Computed values

formula  space group  case  theory  remark  result
freestanding GaN thin film with (10-10) orientation and 6 cation layers derived from the wurtzite structure (P63mc)  -  2×1 slab model with a 33 Å² cross section, 1 H2O added to each of its two faces  PBEsol on r2SCAN+rVV10 geometries  not checked against measurements  energy relative to the bulk wurtzite (P63mc) phase and free H2O at 0 K 108.9 meV per cation
dissociative electron attachment to gas-phase SnFI3 yielding SnI3⁻ + F  -  -  r2SCAN-D4//ωB97X-D3(BJ)  not checked against measurements  thermochemical threshold energy at 0 K 0.62 eV
the reaction CH2CHCHO* → CH2CHCO* + H* on Ru(0001)  -  -  RPBE//rev-vdW-DF2  not checked against measurements  reaction energy (each species adsorbed separately) -0.29 eV
N2H4 adsorbed on TiN(111) terminated by a NH monolayer that continues the N sublattice  -  associative (non-dissociative) adsorption at 1.08 nm⁻²  rev-vdW-DF2  not checked against measurements; an idealized termination  adsorption energy (negative if bound) -0.33 eV
reaction of adsorbed TaCl5 with adsorbed Si to form adsorbed TaCl4 and adsorbed SiCl on the Si-terminated (10-12) facet of TaSi2  -  -  harmonic transition-state theory on r2SCAN+rVV10//rev-vdW-DF2  the same calculation in rev-vdW-DF2 missed its lab check on barriers; the barrier may be far too high, as the path may not begin at the reactant's lowest pose  log10 of the forward rate constant in s⁻¹ (200 °C, per site at unit coverages) 1.6; log10 of the forward rate constant in s⁻¹ (300 °C, per site at unit coverages) 3.7; log10 of the forward rate constant in s⁻¹ (400 °C, per site at unit coverages) 5.2; log10 of the backward rate constant in s⁻¹ (300 °C, per site at unit coverages) -0.8
Al-doped rutile TiO2 with 2 Al replacing Ti and 1 O vacancy per 16 formula units  -  lowest arrangement found, (001) film at 0% biaxial strain, space group Fmm2, the ideal rutile cell's axes a ≤ b  LDA  not checked against measurements  lattice constant a 4.536 Å; lattice constant b 4.536 Å; lattice constant c 2.912 Å; volume per formula unit 29.96 Å³; largest deviation of a cell angle from 90° 1.1 degrees
RhF5 adsorbed on Si-terminated MnP-type RhSi(011) (axes b < a < c)  -  -  detailed balance with unit sticking on r2SCAN+rVV10//rev-vdW-DF2  the same calculation in rev-vdW-DF2 missed its lab check on binding energies  log10 of the desorption rate constant in s⁻¹ (200 °C) -59.9; log10 of the desorption rate constant in s⁻¹ (300 °C) -46.4; log10 of the desorption rate constant in s⁻¹ (400 °C) -36.9
cubic ZrN  Fm-3m  randomly distributed N vacancies, N-site fraction 24%, overall site fraction 12.0/100  PBEsol  -  root-mean-square displacement of the atoms from their lattice sites 0.05 Å; largest principal strain against the perfect crystal at equal volume (in any cell, uncertain by up to 2 points) 0.2 %
a-InGaZnO4 (cooling rate 3 K/ps)  -  In atom (bonded to 4 O and 1 H; to 5 O without the defect; 2.05 Å from the defect) at an O vacancy holding one H (charge +1; as H on metal; the missing O was bonded to 2 In and 1 Zn; nearest metals Zn at 1.8 Å, In at 2.1 Å, In at 2.1 Å, Ga at 3.3 Å and Zn at 3.5 Å)  r2SCAN  not checked against measurements; a learned potential made the glass; without the cell's charged background, about 0.2 eV higher per unit of positive charge; with the core hole its sign may differ  initial-state In 1s binding-energy shift (relative to its element's mean in the defect-free film) 0.80 eV; initial-state In 1s binding-energy shift (relative to the same atom without the defect) 0.81 eV
*SiI3CH3 → *SiI2CH3 + *I on t-WSi2(112) (tetragonal phase, Si-terminated)  -  -  rev-vdW-DF2  not checked against measurements  reaction energy (each species adsorbed separately) -1.55 eV
gas-phase electron-impact dissociative ionization e + NbFCl → NbF⁺ + Cl + 2e  -  -  B2GP-PLYP-D3(BJ)//ωB97X-D3(BJ)  not checked against measurements; an electronic state is unsure  thermochemical threshold energy at 0 K 12.49 eV
gaseous MoBr2(CO)3  -  name: dibromotricarbonylmolybdenum  B2GP-PLYP-D3(BJ)//ωB97X-D3(BJ)  a ground state's spin is unsure  electronic energy of the triplet relative to the singlet 0.21 eV
pristine Cu(111)  -  Cl atom (bonded to B, and to Cu of the surface) of intact adsorbed BCl2, adsorbed at an areal density of 1.14/nm²  PBEsol ΔSCF on r2SCAN+rVV10 geometries  its lab check passed, but had no case like this  core-level Cl 2p3/2 binding energy (from the Fermi level, calibrated to one measured line) 199.08 eV
Hf(NH2)Cl3 adsorbed on Hf/N-terminated HfN(100)  -  -  rev-vdW-DF2  the program warned about an electronic state  N-H bond length within the adsorbate 1.02 Å
amorphous In-Ga-Zn oxide (In:Ga:Zn = 3:1:1)  -  O atom (neighbours Ga at 1.86 Å (which has 4 O), Ga at 1.91 Å (3 O), In at 2.07 Å (5 O); 2.64 Å from the defect) at an O vacancy holding one H (charge 0; as H on metal; the missing O was bonded to 3 In and 1 Ga; nearest metals Ga at 1.6 Å, In at 2.3 Å, In at 2.5 Å, In at 3.6 Å and Ga at 3.8 Å)  HSE06 on r2SCAN geometries  a learned potential made the glass; it may ionize in a larger cell; this form is never the stable one in HSE06  net s spin on the atom (in its PAW sphere) 0.015 electrons; net p spin on the atom (in its PAW sphere) 0.046 electrons
zinc-blende GaP  -  titanium in an interstitial position (Ti_i), best-case growth conditions for incorporation, μ_Ti = -1.6 eV with the elemental standard state as zero  r2SCAN with HSE06 band edges  a lower state may be missing; the defect may not keep this charge in a larger cell; not checked against measurements  formation energy with Fermi level at valence band top (charge -2) 9.10 eV